We ran r2SCAN+rVV10 on tricarbonyl(trimethylenemethane)ruthenium adsorbed on a full inhibitor layer of methanesulfonic acid (bound by MeSO3H → CH3SO3* + ½ H2; 5.4 per nm²), less one molecule per cell, on clean Cu(111) (A = 1.48 nm² per cell) (remark: the reference layer relaxed to a lower form) and found that its closest approach of the molecule's O to any surface Cu atom is 3.04 Å, its h(Ru) of the precursor above the uppermost heavy atom of the unperturbed layer is 1.6 Å and its total Bader charge of the adsorbed molecule is 0.00 e.